Simulation summary

| Crystal | Symmetry | System | Theory | Result |
|---|---|---|---|---|
| GeSi7 | C2/m | - | PBE | lattice constant a 15.55 Å; lattice constant b 7.778 Å; lattice constant c 5.498 Å; β of the conventional cell 90.00 ° |
| SnSi5C6 | P3m1 | P atom occupying a Si lattice site (PSi) (site 1 of 5), 1-in-15 replacement | PBE | lattice constant a 3.175 Å; lattice constant c 15.61 Å; mean distance from the doped site to its 4 nearest neighbours 1.861 Å; change in volume per atom -0.576 % |
| Ti7C3N4 | R3m | S atom occupying a N lattice site (SN) (site 3 of 4), with 25% sulfur | r²SCAN | lattice constant a 3.068 Å; lattice constant c 54.23 Å; mean distance from the doped site to its 6 nearest neighbours 2.514 Å; change in volume per atom 7.834 % |
| FeCo2Ni | I-4m2 | - | PBEsol | lattice constant a 3.492 Å; lattice constant c 6.943 Å |